Computed values

With non-SCC DFTB (tight binding), we obtain for SiC [I212121] (-1% biaxial strain in the (001) plane) a strain-induced change in total energy of 2.686 meV per atom and an average in-plane stress (tensile positive) of -3.533 GPa.

With DFT-r2SCAN, we obtain for Cd2Zn2S3Te [R3m] (-3% biaxial strain in the (0001) plane, other dimensions held) a strain-induced change in total energy of 18.82 meV per atom and an average in-plane stress (tensile positive) of -4.385 GPa.